First-principles data

We ran HSE06+D3 on Sr2SI2 (space group C2/m) and found that its a-axis length is 4.481 Å, its lattice constant c is 32.55 Å, its calculated density is 4.060 g/cm³, its nearest-neighbor distance averaged over all atoms is 3.141 Å and its mean bond length at the Sr site for 6-fold coordination is 3.157 Å. We ran HISS+SOC on an orthorhombic ZrAu₃(100) slab (space group #59) (7.2 Å film) and found that its average DOS within approximately ±0.2 eV of the Fermi level is 0.611 states/eV per atom. We ran r²SCAN on NaCl-type scandium arsenide and found that its a-axis length is 5.475 Å, its calculated density is 4.853 g/cm³, its nearest-neighbor distance averaged over all atoms is 2.737 Å and its minimum interatomic distance is 2.737 Å. In the lab, it shows a = 5.487 Å (NaCl type). We ran r²SCAN on a Sc_Cu⁰ center in tetragonal ScCu₄P₂ (space group #136) (28-atom cell) and found that its average DOS within approximately ±0.4 eV of the Fermi level is 0.263 states/eV per atom. When the (010) surface of CoPt5 (space group Cmmm) (17.4 Å film) is calculated with MACE-MPA-0 (machine-learned potential), the surface energy γ is 1.86 J m-2. We ran HSE on tetragonal ZrIr₂Cu (space group #123) and found that its K0 is 235 GPa. We ran r²SCAN+D3(BJ)-ATM+SOC on a nanosheet of hexagonal ordered InSe₀.₅S₀.₅ (space group #186) (4 layers) and found that its ionization potential (IP) is 5.81 eV. When cubic V₆PtIn (space group #200) is calculated with r²SCAN, the a-axis length is 4.857 Å. We ran r²SCAN+SOC on a monoclinic TiNbSi₄(100) slab (space group #12) (20.4 Å film) (remark: doubtful: it includes the strain energy of another functional's geometry) and found that its surface energy γ is 1.64 J m-2. We ran r²SCAN+D3(BJ) on monoclinic SnPt₂STe₂Se₃ (space group #8) and found that its formation energy from the elements is -0.40 eV/atom. When a tetragonal Cr₃Al₄(100) slab (space group #139) (6.0 Å film) is calculated with GGA-PBEsol (remark: doubtful: the cells may be in different spin or electronic states, so their differences needn't come from the stated change), the net spin moment is 0.38 Bohr magnetons per atom. We ran GGA-PBEsol on an Y_Hf center in tetragonal ScHfP₂ (space group #141) (1 in 8) and found that its substitution energy is -0.53 eV.